Computed values

When the fluorine–sulfur complex (F_O–S_O) in monoclinic HfO₂ (space group P2₁/c) (charge 0, spin 1/2, on the O site with 3 Hf at a mean 2.08 Å and the O site with 3 Hf at a mean 2.08 Å, about C1 symmetry, nucleus: Hf with 7 O at 2.05 to 2.26 Å, 3.17 Å from the atom with the most spin) is calculated with PBEsol on HSE06 geometries (remark: this charge is never the stable one), the N↑ − N↓ in the atom's Voronoi cell is 0.130 electrons.